{"compound": "the gas-phase protolysis RhH(CO)4 + CH3SH → Rh(CH3S)(CO)4 + H2", "method": "PBE0-D3(BJ)//ωB97X-D3(BJ)", "remark": "the same calculation in ωB97M-V missed its lab check on transition metals' reaction enthalpies", "reaction enthalpy at 298 K [kJ/mol]": 15.9}
{"compound": "the gas-phase protolysis Ru(MeCp)2 + CH3OH → Ru(CH3O)(MeCp) + MeCpH", "system": "MeCpH: 1-methylcyclopentadiene", "method": "ωB97M-V//ωB97X-D3(BJ)", "remark": "this method missed its lab check on transition metals' reaction enthalpies", "reaction enthalpy at 298 K [kJ/mol]": 256.7, "Gibbs energy of reaction at 100 °C and 1 bar [kJ/mol]": 239.5, "Gibbs energy of reaction at 200 °C and 1 bar [kJ/mol]": 235.5, "Gibbs energy of reaction at 300 °C and 1 bar [kJ/mol]": 231.7, "Gibbs energy of reaction at 400 °C and 1 bar [kJ/mol]": 228.1}
{"compound": "gas-phase reaction Hf(CH3)2Cp2 + Si(OH)(NH2)3 → Hf(OSi(NH2)3)(CH3)2Cp + CpH", "system": "second reactant: a molecular model of a silanol on nitride; surface modeled: silicon nitride", "method": "r²SCAN-D4//ωB97X-D3(BJ)", "remark": "not checked against measurements; the new group bends back onto the metal, which a surface may not allow", "reaction enthalpy at 298 K [kJ/mol]": -12.0}
{"compound": "gas-phase reaction SiHCl3 + PH3 → PH2SiCl3 + H2", "method": "PW6B95-D3(BJ)//ωB97X-D3(BJ)", "reaction enthalpy at 298 K [kJ/mol]": -12.9}
{"compound": "the gas-phase protolysis AlH(C2H5)2 + H2 → AlH2(C2H5) + C2H6", "method": "ωB97M-V//ωB97X-D3(BJ)", "reaction enthalpy at 298 K [kJ/mol]": -21.7, "Gibbs energy of reaction at 100 °C and 1 bar [kJ/mol]": -32.1, "Gibbs energy of reaction at 200 °C and 1 bar [kJ/mol]": -35.0, "Gibbs energy of reaction at 300 °C and 1 bar [kJ/mol]": -37.5, "Gibbs energy of reaction at 400 °C and 1 bar [kJ/mol]": -39.9}
{"compound": "gas-phase reaction HfCp2Cl2 + Si(NH2)4 → Hf(NH2)Cp2Cl + SiCl(NH2)3", "system": "second reactant: a molecular model of an amino group; surface modeled: silicon nitride", "method": "PW6B95-D3(BJ)//ωB97X-D3(BJ)", "remark": "not checked against measurements", "reaction enthalpy at 298 K [kJ/mol]": 54.7}
{"compound": "oxidative addition reaction Ir(CH2CHCH2)(CO)2 + CH3OH → IrH(CH2CHCH2)(CH3O)(CO)2 in the gas phase", "method": "r²SCAN-D4//ωB97X-D3(BJ)", "remark": "the same calculation in ωB97M-V missed its lab check on transition metals' reaction enthalpies", "reaction enthalpy at 298 K [kJ/mol]": 5.5}
{"compound": "homogeneous gas reaction SiH(CH3)3 + SiF2 → CH3SiH(CH3)SiF2CH3 (bond insertion)", "method": "ωB97M-V//ωB97X-D3(BJ)", "reaction enthalpy at 298 K [kJ/mol]": -118.7, "Gibbs energy of reaction at 100 °C and 1 bar [kJ/mol]": -62.6, "Gibbs energy of reaction at 200 °C and 1 bar [kJ/mol]": -46.8, "Gibbs energy of reaction at 300 °C and 1 bar [kJ/mol]": -31.1, "Gibbs energy of reaction at 400 °C and 1 bar [kJ/mol]": -15.4}
{"compound": "the gas-phase silylation Pt(MeCp)(CH3)3 + SiHCl3 → Pt(SiCl3)(MeCp)(CH3)2 + CH4", "method": "ωB97M-V//ωB97X-D3(BJ)", "remark": "not checked against measurements", "reaction enthalpy at 298 K [kJ/mol]": -157.0, "Gibbs energy of reaction at 100 °C and 1 bar [kJ/mol]": -143.5, "Gibbs energy of reaction at 200 °C and 1 bar [kJ/mol]": -139.3, "Gibbs energy of reaction at 300 °C and 1 bar [kJ/mol]": -135.0, "Gibbs energy of reaction at 400 °C and 1 bar [kJ/mol]": -130.6}
{"compound": "formation of Al(C2H4)(C2H5)2 and NH3 from Al(C2H5)3 and NH2 via gas-phase abstraction", "method": "PBE0-D3(BJ)//ωB97X-D3(BJ)", "reaction enthalpy at 298 K [kJ/mol]": -90.8}
{"compound": "gas-phase ligand-exchange reaction PtHF5 + AlH3 → PtH2F4 + AlH2F", "method": "PBE0-D3(BJ)//ωB97X-D3(BJ)", "remark": "not checked against measurements; a species has a lower, rearranged form; strong spin-orbit coupling is left out", "reaction enthalpy at 298 K [kJ/mol]": -619.9}
{"compound": "homogeneous gas-phase silylation step Ti(CH3)Cl3 + SiHCl3 → Ti(SiCl3)Cl3 + CH4", "method": "PW6B95-D3(BJ)//ωB97X-D3(BJ)", "remark": "not checked against measurements", "reaction enthalpy at 298 K [kJ/mol]": -10.5}